Simulation summary

RPBE predicts that orthorhombic CdGeO4Zn [Imma, no. 74] (remark: doubtful: it includes the strain energy of another functional's geometry) has a formation energy of -1.23 eV per atom.
r2SCAN+rVV10 gives Ge substituting for N (next to 1 Al) in InAl2N2P [P3m1] (1 in 8) a density of states within about 0.4 eV of the Fermi level of 0.159 states/eV per atom.
DFT-PBEsol predicts that SnGeTe2 [Cm] has a volume of 28.6 Å³ per atom.
DFT-PBEsol gives B3P2As [I-4m2] (remark: doubtful) a static dielectric constant of 9.7.
DFT-PBE gives orthorhombic CaMg [Cmmm, no. 65] a volume of 31.4 Å³ per atom.
DFT-PBE predicts that the (110) surface of zinc-blende SiGe [F-43m] (15.9 Å film, hydrogen-capped) has a calculated band gap of 0.92 eV. In the lab, Si0.5Ge0.5 (alloy, amorphous) shows an optical gap of 1.43 eV (film, hydrogenated a-Si,Ge:H, about 50 at.% Ge, magnetron sputtered, Tauc plot).
PET-OMat-S (machine-learned potential) gives a neutral indium vacancy in trigonal AsGaInP [P3m1, no. 156] (36-atom host supercell, chemical potentials taken from the elemental phases) a formation energy of 2.41 eV.
DFT-r2SCAN predicts that a neutral cadmium vacancy (site 3 of 3) in trigonal Cd3MgO6Zn2 [P3m1, no. 156] (36-atom host supercell, chemical potentials taken from the elemental phases) has a formation energy of 5.48 eV.